First-principles data

B2GP-PLYP-D3(BJ)//ωB97X-D3(BJ) gives gaseous BrF5 (name: bromine pentafluoride) (remark: not checked against measurements; spin-contaminated) an anion vertical electron detachment energy (VEDE) of 5.93 eV.

r2SCAN-D4//ωB97X-D3(BJ) predicts that gaseous Co(CO)(NO)(PH3) (name: carbonyl(nitrosyl)(phosphine)cobalt) (remark: not checked against measurements; an electronic state is unsure) has an anion vertical electron detachment energy (VEDE) of 1.67 eV.